{"compound": "Tl4U3O11", "space_group": "C2/m", "system": "no spin", "method": "r²SCAN", "incompressibility [GPa]": 41}
{"compound": "WBeB", "space_group": "Pnma, No. 62", "method": "GGA-PBE", "incompressibility [GPa]": 263}
{"compound": "NaReO4", "space_group": "P-43m, No. 215", "method": "GGA-PBE", "incompressibility [GPa]": 25}
{"compound": "Cs2RbAuGe4", "space_group": "Pmmn", "method": "r2SCAN+rVV10", "incompressibility [GPa]": 21}
{"compound": "ScPt2Al", "space_group": "Fm-3m, No. 225", "method": "GGA-PBE", "incompressibility [GPa]": 155}
{"compound": "CsMn2Sb2", "space_group": "P-3m1, No. 164", "method": "r²SCAN", "incompressibility [GPa]": 28}
{"compound": "CaPtIn", "space_group": "Pnma, No. 62", "method": "r²SCAN", "incompressibility [GPa]": 82}
{"compound": "Nb2SiB2", "space_group": "P63/mmc, No. 194", "system": "spin-paired calculation", "method": "r²SCAN", "incompressibility [GPa]": 232}
{"compound": "WReB4", "space_group": "Pmma, No. 51", "method": "r²SCAN", "incompressibility [GPa]": 339}
{"compound": "La2O2Te", "space_group": "I4/mmm, No. 139", "method": "r²SCAN", "incompressibility [GPa]": 72}
{"compound": "Eu2RhH5", "space_group": "I4mm, No. 107", "method": "r²SCAN", "incompressibility [GPa]": 49}
{"compound": "PrNi2Ge2", "space_group": "P4/nmm", "method": "GGA-PBE", "incompressibility [GPa]": 115}
{"compound": "LaBC5", "space_group": "I41md", "method": "r²SCAN", "incompressibility [GPa]": 216}
{"compound": "Hf2BSe MAX phase", "method": "r²SCAN", "incompressibility [GPa]": 146}
{"compound": "Li3Mg2Hf2B2", "space_group": "P-6m2, No. 187", "method": "r²SCAN", "incompressibility [GPa]": 47}
{"compound": "NaInF4", "space_group": "P3, No. 143", "method": "r²SCAN", "incompressibility [GPa]": 95}
{"compound": "AuInGa", "space_group": "P4/nmm, No. 129", "method": "r²SCAN", "incompressibility [GPa]": 77}
{"compound": "Ba3N2", "space_group": "R-3c", "method": "r2SCAN+rVV10", "incompressibility [GPa]": 45}
{"compound": "Cu4CrTeBr6", "space_group": "I-4m2, No. 119", "method": "r2SCAN+U", "incompressibility [GPa]": 26}
{"compound": "Li2Ga7", "space_group": "C2/m", "method": "r²SCAN", "incompressibility [GPa]": 54}
{"compound": "VOCl", "space_group": "Pmmn, No. 59", "method": "r2SCAN+U", "incompressibility [GPa]": 32}
{"compound": "AgYTe2", "space_group": "P3m1, No. 156", "method": "r²SCAN", "incompressibility [GPa]": 46}
{"compound": "NaSbTe2", "space_group": "R-3m", "method": "r2SCAN+rVV10", "incompressibility [GPa]": 34}
{"compound": "ordered BaGa0.5Al1.5Si2", "space_group": "P-4m2, No. 115", "method": "r²SCAN", "incompressibility [GPa]": 47}